A Ni substitutional on Ge in argutite (germanium dioxide) (charge -1, spin 1/2, about D2h symmetry, nucleus: Ni with 6 O at 1.88 to 2.00 Å, part of the defect and with the most spin) was studied in r2SCAN on HSE06 geometries (remark: not checked against measurements), where its NQCC of ⁶¹Ni equals -51.6 MHz.